* tetragonal ordered W₀.₇₅Mo₀.₂₅O₃ (space group I4mm), uniaxially strained by +1.2% along [100]: PBEsol threshold energy for strong absorption (10 per micrometer) 1.863 eV, R(589 nm) 22.43 %, index of refraction at 589 nm 2.690, index of refraction at 193 nm 1.481, extinction coefficient k at 193 nm 0.764